Calculated properties

OH-terminated amorphous HfO₂ (6.7 OH nm⁻²), surface Hf atom (bonded to 7 O; 2.6 Å below the adsorbate-free surface's top heavy atom) beside intact adsorbed Zr(NMe2)4, surface concentration Γ = 0.84 nm⁻²; PBEsol ΔSCF on r2SCAN+rVV10 geometries (remark: its lab check passed, but had no case like this; one small patch, and a learned potential made the glass; at best metastable, as a reacted form is lower; a bond of the surface opens; less sure for a transition metal in a compound); Hf 4f7/2 chemical shift referenced to the substrate's own Hf 4f7/2 line 0.50 eV
amorphous phase of In-Ga-Zn-O with 1:3:6 cation stoichiometry, O atom (bonded to 4 Zn; 3.81 Å from the defect) at interstitial H (charge -1; as a hydroxyl; nearest metals Zn at 2.4 Å, Zn at 2.5 Å, Zn at 2.6 Å, Ga at 2.6 Å and Zn at 3.0 Å); LAK on r2SCAN geometries (remark: such values missed their lab check; a learned potential made the glass; metals trap two of the electrons, and in HSE06 such forms are almost never as stable as charge +1; includes a lasting rearrangement of the glass); nuclear quadrupole coupling constant C_Q of ¹⁷O 2.26 MHz
wurtzite GaN (P6₃mc), Ge substituting for N (Ge_N), charge 0, spin 1/2, about C1 symmetry, nucleus: Ga with 4 N at 1.93 to 1.95 Å, 4.94 Å from the atom with the most spin; r2SCAN on HSE06 geometries (remark: the isotropic part lacks core polarization; in a test radical the isotropic part was over 25% off the all-electron value); A_iso(⁶⁹Ga) 28.4 MHz; b(⁶⁹Ga) (axial hf term, A∥ = a + 2b) 3.22 MHz
cluster of 5 Bi atoms on Si(111) terminated by a single H on each top Si atom, most stable cluster geometry obtained, surface reaction not included; r2SCAN+rVV10 (remark: this method missed its lab check; rests on an intact structure that is metastable against reacting with the surface); energy gain per atom on clustering of isolated adatoms (positive if clustering is favourable) 1.77 eV; adatom detachment energy (one atom, final state an isolated adatom) 1.32 eV
AlN (P6₃mc), (10-10) cleavage, B4 structure, cut through a 1.79 Å interplanar gap, each side ending in Al and N atoms; DFT-r2SCAN (remark: not checked against measurements); relaxed cleavage energy (sum over both faces, 1×1 cell) 4.85 J m⁻²; rigid decohesion energy (sum over both surfaces, no relaxation) 6.01 J m⁻²; ideal cleavage strength (rigid separation) 44.5 GPa; separation δ at maximum traction 0.45 Å; rigid W_sep per broken bond 2.90 eV
Cu₂SrSb₂ (P4/nmm), structure optimized with r2SCAN; LAK; areal ballistic conductance for transport normal to the (001) plane 0.189 ×10¹⁵ S/m²; areal ballistic conductance for transport normal to the (100) plane 0.487 ×10¹⁵ S/m²; areal ballistic conductance for transport normal to the (110) plane 0.424 ×10¹⁵ S/m²; areal ballistic conductance for transport normal to the (101) plane 0.458 ×10¹⁵ S/m²; areal ballistic conductance for transport normal to the (111) plane 0.414 ×10¹⁵ S/m²
reaction MoH2Cp2* → MoHCp2* + H* on Mo(110) precovered with 4.6 NH per nm², surface cell area 1.75 nm²; optB88-vdW//rev-vdW-DF2 (remark: the same calculation in rev-vdW-DF2 missed its lab check on clean surfaces' barriers); forward activation barrier from the adsorbed reactant 0.19 eV; transition-state energy relative to the gas-phase reactant -3.50 eV
W_2 on single-layer WS₂, lowest-energy structure lying parallel to the surface; r2SCAN+rVV10; shortest intracluster W–W distance 2.40 Å; shortest bond length to surface S 2.22 Å; Q_Bader of the cluster 1.27 e; cluster net spin magnetic moment from Hirshfeld analysis 0.0 μB; metal–support adhesion energy of the whole cluster, with the free cluster held in its adsorbed shape (positive if bound) 2.48 eV
gas-phase ion-pair formation e⁻ + InEtCl2 → InCl2⁻ + C2H5⁺ + e⁻; B2GP-PLYP-D3(BJ)//ωB97X-D3(BJ) (remark: not checked against measurements); minimum energy thermochemically required for the reaction at 0 K 7.20 eV
GaInZnO₄ (R3m), Ta substituting for In (Ta_In); r2SCAN with HSE06 band edges + a hydrogenic model with r2SCAN's band mass (remark: spin-orbit coupling matters here, and is left out; less sure for a partly filled d or f shell; the host's gap may be too narrow); double donor level (+1/+2) above Ev 2.92 eV; double donor level (+1/+2) below Ec 0.11 eV; donor level (0/+1) above Ev 3.00 eV; donor level (0/+1) below Ec 0.03 eV
Hf₀.₅Zr₀.₅O₂, tetragonal, S.G. P42/nmc, cation sites 12.5% Sc and 12.5% Nb, fully relaxed Hf₁₂Zr₁₂Sc₄Nb₄O₆₄ supercell, one special quasi-random structure; r2SCAN+rVV10; ECN of Sc 6.5; mean bond distance of Sc to its bonded neighbours 2.160 Å; ECN of Hf 6.7; mean bond distance of Hf to its bonded neighbours 2.136 Å; ECN of Zr 6.6; mean bond distance of Zr to its bonded neighbours 2.146 Å
dangling bond on a Ge atom back-bonded to three O atoms near the interface between nitrided GeO₂ and Ge(001), 5.1 Å inside amorphous GeO₂ from interface 1, EF set at EV of Ge, exchange with H₂ molecules; DFT-HSE06 (remark: one site in one model; not checked against measurements); formation energy relative to the H-passivated site (q = 0) 1.31 eV; formation energy relative to the H-passivated site (q = -1) 1.74 eV